Task: estimate the DFT-r2SCAN result for BaSrBi₂B₂S₈ (Cm).
Answer: harmonic average of the effective mass of holes over crystal directions 0.716 m_0 and highest phonon frequency at q = 0 for the cell used in the calculation 907.8 1/cm

Task: estimate the DFT-r2SCAN result for CsK₂LiCl₄ (Cmmm) (remark: doubtful).
Answer: harmonic average of the effective mass of holes over crystal directions 1.778 m_0

Task: estimate the DFT-r2SCAN result for Pb₇S₅Se₂ (R-3m) (remark: doubtful).
Answer: harmonic average of the effective mass of holes over crystal directions 0.147 m_0

Task: estimate the DFT-PBEsol result for MgCd4Se2Te3 (R3m).
Answer: harmonic average of the effective mass of holes over crystal directions 0.193 m_0, shear modulus (VRH average) 13.82 GPa, E_VRH 37.49 GPa, c11 66.19 GPa and c12 33.82 GPa

Q: What does DFT-r2SCAN give for In₂SiGeO₇ (P2₁) (remark: doubtful)?
A: The harmonic average of the effective mass of holes over crystal directions is 2.104 m_0.

Task: estimate the DFT-PBEsol result for ScGa₂AlN₄ (I-4).
Answer: harmonic average of the effective mass of holes over crystal directions 2.632 m_0, shear modulus (VRH average) 73.99 GPa, E_VRH 194.9 GPa, c11 235.7 GPa and c12 145.5 GPa

Task: estimate the LMBJ result for NaLaTi₂O₆ (C2/m).
Answer: harmonic average of the effective mass of holes over crystal directions 2.946 m_0

Task: estimate the DFT-r2SCAN result for LiBeP (R-3m).
Answer: harmonic average of the effective mass of holes over crystal directions 0.345 m_0

Q: What does mBJ give for SrSnN2 (I-42d)?
A: The harmonic average of the effective mass of holes over crystal directions is 1.274 m_0.

Task: estimate the DFT-PBEsol result for YAlO₂S (P4mm) (remark: doubtful).
Answer: harmonic average of the effective mass of holes over crystal directions 0.771 m_0

Q: What does r2SCAN+D3(BJ) give for Na2AlGaS4 (I-4)?
A: The harmonic average of the effective mass of holes over crystal directions is 0.735 m_0.

Task: estimate the DFT-r2SCAN result for MgZn₅S₂Te₄ (P3m1).
Answer: harmonic average of the effective mass of holes over crystal directions 0.341 m_0

Task: estimate the DFT-r2SCAN result for SnSi₂P₃ (P1).
Answer: harmonic average of the effective mass of holes over crystal directions 0.367 m_0

Q: What does HLE17 give for CsCaAt₃ (P6₃/mmc)?
A: The harmonic average of the effective mass of holes over crystal directions is 1.193 m_0.

Task: estimate the DFT-r2SCAN result for TlRhF6 (R-3) (remark: doubtful).
Answer: harmonic average of the effective mass of holes over crystal directions 5.427 m_0

Task: estimate the DFT-PBEsol result for NaHSe (P2₁/m).
Answer: harmonic average of the effective mass of holes over crystal directions 0.563 m_0, shear modulus (VRH average) 7.06 GPa, E_VRH 18.95 GPa, Poisson's ratio (Voigt–Reuss–Hill average) 0.343 and polycrystalline longitudinal sound velocity 3.124 km/s